First-principles data

r²SCAN gives La3BeSi3 (space group No. 44) a ΔE_f of -0.7 eV atom⁻¹. r2SCAN+rVV10 predicts that AgMgGaTe3 (space group Cm) has a ΔE_f of -0.5 eV atom⁻¹. r2SCAN+rVV10 gives Ca2Pd4Al3 (space group No. 64) a ΔE_f of -0.8 eV atom⁻¹. r2SCAN+rVV10 gives La5In3Br (space group No. 193) a ΔE_f of -0.8 eV atom⁻¹.